Calculated properties

1. Ta2NbSi6 (space group C222): GGA-PBEsol (remark: doubtful: it includes the strain energy of another functional's geometry) enthalpy of mixing ΔH_mix from the P6222 end members TaSi2 and NbSi2 -1.216 meV/atom